crystal, system, functional, remark, net s spin on the atom (in its PAW sphere) [electrons], net p spin on the atom (in its PAW sphere) [electrons], net d spin on the atom (in its PAW sphere) [electrons]
a-InGaZnO₄ (cooling rate 270 K/ps), "Ga atom (neighbours O at 1.83, 1.87, 1.89 and 1.90 Å; nearest metal Zn at 2.94 Å; 4.63 Å from the defect) at an O vacancy (charge +1; the missing O was bonded to 1 In, 1 Ga and 2 Zn; nearest metals Ga at 1.8 Å, In at 2.1 Å, Zn at 2.3 Å, Zn at 2.5 Å and In at 3.6 Å)", r2SCAN, a learned potential made the glass; this form is never the stable one in HSE06, 0.003, 0.004, 0.001
amorphous In-Zn-O with In:Zn = 1:3, "Zn atom (neighbours O at 1.94, 1.96 and 1.98 Å; nearest metal Zn at 2.93 Å; 1.8 Å from the defect) with the most spin in its sphere at an O vacancy (charge +1; the missing O was bonded to 1 In and 3 Zn; nearest metals Zn at 1.8 Å, Zn at 2.0 Å, Zn at 2.4 Å, In at 2.6 Å and Zn at 3.1 Å)", LAK on r²SCAN geometries, a learned potential made the glass; it may ionize in a larger cell; this form is never the stable one in HSE06, 0.044, 0.040, 0.004
amorphous Ga-Zn oxide (Ga:Zn = 5:1), "Ga atom (neighbours O at 1.84, 1.88 and 1.89 Å; nearest metal Ga at 3.17 Å; 1.64 Å from the defect) with the most spin in its sphere at an O vacancy (charge +1; the missing O was bonded to 3 Ga; nearest metals Ga at 1.6 Å, Ga at 2.3 Å, Ga at 2.5 Å, Ga at 2.9 Å and Ga at 3.3 Å)", HSE06 on r²SCAN geometries, a learned potential made the glass; it may ionize in a larger cell; this form is never the stable one in HSE06, 0.157, 0.123, 0.005
amorphous Ga-Zn-O with Ga:Zn = 1:2, "Zn atom (neighbours O at 1.94, 1.95 and 2.01 Å; nearest metal Zn at 2.90 Å; 3.78 Å from the defect) at an O vacancy holding one H (charge 0; as H on metal; the missing O was bonded to 1 Ga and 3 Zn; nearest metals Zn at 1.7 Å, Zn at 1.9 Å, Zn at 2.3 Å, Ga at 2.7 Å and Zn at 3.3 Å)", r2SCAN, a learned potential made the glass; this form is never the stable one in HSE06, 0.027, 0.027, 0.007
a-Ga₂O₃, "Ga atom (neighbours O at 1.89, 1.93, 1.96, 1.96 and 2.00 Å; nearest metal Ga at 2.89 Å; 5.22 Å from the defect) at an O vacancy holding two H (charge +1; as one H on metal and a hydroxyl; the missing O was bonded to 3 Ga; nearest metals Ga at 2.0 Å, Ga at 2.2 Å, Ga at 2.6 Å, Ga at 2.7 Å and Ga at 2.9 Å)", HSE06 on r²SCAN geometries, a learned potential made the glass; this form is never the stable one in HSE06, 0.004, 0.004, 0.002
amorphous In-Ga-Zn oxide (In:Ga:Zn = 1:2:1), "In atom (neighbours O at 2.18, 2.19, 2.20, 2.21, 2.24 and 2.27 Å; nearest metal Ga at 2.98 Å; 5.17 Å from the defect) at an O vacancy (charge +1; the missing O was bonded to 1 In and 2 Ga; nearest metals Ga at 1.8 Å, Ga at 2.3 Å, In at 3.3 Å, In at 3.3 Å and Ga at 3.5 Å)", HSE06 on r²SCAN geometries, a learned potential made the glass; this form is never the stable one in HSE06, 0.001, 0.001, 0.000
amorphous In-Ga-Zn oxide (In:Ga:Zn = 1:1:2), "In atom (neighbours O at 2.08, 2.12, 2.12 and 2.18 Å; nearest metal Zn at 2.81 Å; 1.96 Å from the defect) with the most spin in its sphere at an O vacancy (charge +1; the missing O was bonded to 3 In and 1 Zn; nearest metals In at 2.0 Å, Zn at 2.0 Å, In at 2.4 Å, In at 2.8 Å and Zn at 3.7 Å)", HSE06 on r²SCAN geometries, a learned potential made the glass; this form is never the stable one in HSE06, 0.089, 0.055, 0.010
amorphous oxide with a metal composition of In:Ga:Zn = 2:1:1, "In atom (neighbours O at 2.06, 2.07, 2.09, 2.15 and 2.19 Å; nearest metal In at 3.08 Å; 4.14 Å from the defect) at an O vacancy holding one H (charge 0; as H on metal; the missing O was bonded to 1 In, 1 Ga and 1 Zn; nearest metals Zn at 2.0 Å, Ga at 2.2 Å, In at 2.2 Å, Ga at 3.0 Å and Zn at 3.5 Å)", r2SCAN, a learned potential made the glass; the structure isn't a minimum in HSE06; it may ionize in a larger cell; this form is never the stable one in HSE06, 0.003, 0.002, 0.001
amorphous oxide with a metal composition of In:Ga:Zn = 1:3:2, "Ga atom (neighbours O at 1.82, 1.87 and 1.90 Å; H at 1.73 Å; nearest metal Ga at 2.59 Å; 1.63 Å from the defect) at an O vacancy holding one H (charge 0; as H on metal; the missing O was bonded to 2 Ga and 1 Zn; nearest metals Ga at 1.6 Å, Ga at 1.9 Å, Zn at 2.2 Å, Ga at 3.2 Å and Ga at 3.3 Å)", r2SCAN, a learned potential made the glass; this form is never the stable one in HSE06, 0.008, 0.027, 0.023